- gas-phase dissociative ionization e⁻ + MgHEt → MgEt + H⁺ + 2 e⁻: r2SCAN-D4//ωB97X-D3(BJ) (remark: not checked against measurements) minimum energy thermochemically required for the reaction at 0 K 16.39 eV
- gas-phase dissociative electron attachment e⁻ + GeMe2(NH2) → GeMe(NH2) + CH3⁻: CCSD(T)//ωB97X-D3(BJ) (remark: not checked against measurements) minimum energy thermochemically required for the reaction at 0 K 1.41 eV
- dissociative attachment process e + TaOF2 → O + TaF2⁻ in the gas phase: CCSD(T)//ωB97X-D3(BJ) (remark: not checked against measurements; a ground state's spin is unsure) minimum energy thermochemically required for the reaction at 0 K 6.56 eV
- the gas-phase dissociative electron attachment e⁻ + La(OMe)3 → La(OMe)2⁻ + OCH3: PBE0-D3(BJ)//ωB97X-D3(BJ) (remark: not checked against measurements) minimum energy thermochemically required for the reaction at 0 K 3.83 eV
- gas-phase dissociative ionization e⁻ + GaMeF → GaF⁺ + CH3 + 2 e⁻: B2GP-PLYP-D3(BJ)//ωB97X-D3(BJ) (remark: not checked against measurements) minimum energy thermochemically required for the reaction at 0 K 11.22 eV
- gas-phase ionizing electron–AlCl2(NiPr2) collision yielding AlCl2 + NiPr2⁺ + 2e (fragment ion rearranged): ωB97M-V//ωB97X-D3(BJ) (remark: not checked against measurements) minimum energy thermochemically required for the reaction at 0 K 9.10 eV
- the gas-phase ion-pair formation e⁻ + AlMe(nPr) → Al(nPr)⁺ + CH3⁻ + e⁻: CCSD(T)//ωB97X-D3(BJ) (remark: not checked against measurements) minimum energy thermochemically required for the reaction at 0 K 9.25 eV
- F⁺ fragment ion production via e⁻ + TaHF2 → TaHF + F⁺ + 2e⁻ in the gas phase: CCSD(T)//ωB97X-D3(BJ) (remark: not checked against measurements; a ground state's spin is unsure) minimum energy thermochemically required for the reaction at 0 K 24.26 eV
- dissociative electron capture by gaseous Pt(CO)3(PH3) to form the Pt(CO)3⁻ anion and neutral PH3: B2GP-PLYP-D3(BJ)//ωB97X-D3(BJ) (remark: not checked against measurements) minimum energy thermochemically required for the reaction at 0 K -0.50 eV
- gas-phase dissociative electron attachment e⁻ + Cr(acac)3 → Cr(acac)2⁻ + acac, acac: acetylacetonato: PBE0-D3(BJ)//ωB97X-D3(BJ) (remark: not checked against measurements) minimum energy thermochemically required for the reaction at 0 K 2.94 eV
- gas-phase dissociative ionization e⁻ + Rh(CO)(CNMe) → Rh(CO)⁺ + CNMe + 2 e⁻, CNMe: methyl isocyanide: CCSD(T)//ωB97X-D3(BJ) (remark: not checked against measurements) minimum energy thermochemically required for the reaction at 0 K 9.71 eV
- gas-phase electron–SbOBr collision process yielding the SbO⁺ fragment ion, a neutral Br atom and 2 free electrons: B2GP-PLYP-D3(BJ)//ωB97X-D3(BJ) (remark: not checked against measurements) minimum energy thermochemically required for the reaction at 0 K 10.80 eV
- gas-phase electron–AlH2I collision process yielding the AlHI⁺ fragment ion, a neutral H atom and 2 free electrons: PBE0-D3(BJ)//ωB97X-D3(BJ) (remark: not checked against measurements) minimum energy thermochemically required for the reaction at 0 K 10.50 eV
- the gas-phase dissociative ionization e⁻ + RuO(OH) → Ru(OH)⁺ + O + 2 e⁻: PBE0-D3(BJ)//ωB97X-D3(BJ) (remark: not checked against measurements; a ground state's spin is unsure) minimum energy thermochemically required for the reaction at 0 K 12.64 eV
- gas-phase negative-ion formation process HBr + e⁻ → H + Br⁻: r2SCAN-D4//ωB97X-D3(BJ) (remark: not checked against measurements) minimum energy thermochemically required for the reaction at 0 K 0.36 eV
- the gas-phase ion-pair formation e⁻ + ZnCl(OiPr) → ZnCl⁻ + OiPr⁺ (rearranged) + e⁻: ωB97M-V//ωB97X-D3(BJ) (remark: not checked against measurements; unsure, as CCSD(T) disagrees) minimum energy thermochemically required for the reaction at 0 K 6.98 eV